DFT results

1. cubic Pd₃SrO₄ (space group Pm3̄n): r2SCAN meta-GGA avg. Bader charge (Sr) 1.58 e, avg. Bader charge (Pd) 0.82 e, avg. Bader charge (O) -1.01 e